{"formula": "Ca single atom + V_Se(top) in free-standing 1T-HfSe2 monolayer", "case": "adsorbed from above", "xc": "r2SCAN+rVV10", "remark": "the spin state depends on the k-mesh", "Hirshfeld moment on Ca [μ_B]": 0.02, "net spin magnetization [μ_B]": 2}